DFT results

## ScGaSi2O7 in C2, monoclinic
SevenNet-l3i5 (machine-learned potential) results
atomic volume: 11 Å³/atom

## InGaZnO4 in Imma, neutral O vacancy (next to 1 Ga, 2 In and 1 Zn), 28-atom cell, from the pure elements
SevenNet-l3i5 (machine-learned potential) results
defect formation energy: 4.2 eV

## titanium tantalum niobium carbide TiTaNbC3 in P3m1, trigonal, neutral Ti-site vacancy, 24-atom supercell, referenced to the pure elements
DFT (PBE) results
defect formation energy: 6.3 eV

## indium gallium aluminum arsenide InGaAlAs3 in Imm2, orthorhombic, (100) face, thickness t = 8.3 Å
PBE+D3 results
remark: doubtful: it includes the strain energy of another functional's geometry
surface energy γ: 0.7 J/m2